DFT results

1. hafnium iridium selenide (HfIrSe4) (space group P2/m): r2SCAN computed bandgap 0.0 eV
2. FeAlSb2O8 (space group P2/m): HSE06 computed bandgap 3.5 eV
3. potassium barium gallium telluride (KBaGaTe5) (space group I4/mcm): HSE06 computed bandgap 0.9 eV
4. lithium strontium antimonide (LiSrSb) (space group Pnma): r²SCAN+D3 computed bandgap 1.0 eV
5. strontium zirconium titanium oxide (Sr2ZrTiO6) (space group Fm-3m): an optimally tuned hybrid with spin-orbit coupling computed bandgap 4.5 eV
6. ZnO (space group F-43m): HSE06 computed bandgap 2.4 eV; vs measured: band gap 3.27 eV (zinc blende)
7. rubidium palladium iodide (Rb2PdI6) (space group Fm-3m): HSE06 with spin-orbit coupling computed bandgap 0.5 eV
8. HeMn2F6 (space group C2): r²SCAN+U computed bandgap 0.0 eV
9. LiAg3Ti2O6 (space group C2/m): DD-r²SCANH with spin-orbit coupling computed bandgap 2.9 eV
10. BiHgO2I (space group Pbcn): r²SCAN+D4 computed bandgap 1.6 eV
11. cobalt sulfide (CoS2) (space group C2/m): PBEsol computed bandgap 0.0 eV; vs measured: CoS2 (Pa-3): band gap 0 eV (a metal, no gap)
12. lithium indium chloride (Li3InCl6) (space group C2): r²SCAN+rVV10 computed bandgap 4.1 eV
13. In2Po2Te (space group Cc): HSE06 computed bandgap 0.7 eV
14. ZrTi2Nb intermetallic (space group Pmmn): PBE computed bandgap 0.0 eV
15. Li2CaSn (space group P63mc): HSE06 computed bandgap 0.4 eV
16. lithium cadmium iodide (LiCdI3) (space group R3m): HSE06 computed bandgap 2.7 eV
17. scheelite-type CaZnF4: DD-r²SCANH with spin-orbit coupling computed bandgap 11.2 eV
18. NCl3 (space group Cmc2_1): HSE06+D3 computed bandgap 3.2 eV
19. rubidium fluoride (RbF2) (space group I4/mmm): PBE0 computed bandgap 4.8 eV
20. Ruddlesden-Popper Rb2MgF4: PBE computed bandgap 6.2 eV
21. LuOCl (space group R-3m): G0W0 with spin-orbit coupling computed bandgap 7.0 eV
22. LiFe2SbO6 (space group Fdd2): r²SCAN+U computed bandgap 2.0 eV
23. CH3PCl3 (space group P1): r²SCAN+D4 computed bandgap 3.2 eV
24. potassium magnesium hydride (KMgH3) (space group Pm-3m): DD-RSH-CAM computed bandgap 5.0 eV
25. cesium gold selenide (Cs3AuSe) (space group Cmcm): PBE computed bandgap 1.4 eV
26. AgCoP2Se6 (space group P-31c): an optimally tuned hybrid with spin-orbit coupling computed bandgap 1.4 eV
27. Pa (space group I4/mmm): r2SCAN computed bandgap 0.0 eV; vs measured: band gap 0 eV (a metal, no gap)
28. Ti6TlPbN (space group P3m1): LDA computed bandgap 0.0 eV
29. BaCa2P2 (space group P-3m1): HSE06 computed bandgap 2.2 eV
30. SrMg5Bi4 intermetallic (space group P-3m1): HSE06 computed bandgap 0.6 eV
31. bismuth aluminum chloride (BiAlCl6) (space group P2_1): r²SCAN+rVV10 computed bandgap 3.9 eV
32. lanthanum manganese carbide (LaMn2C2) (space group I4/mmm): r2SCAN computed bandgap 0.0 eV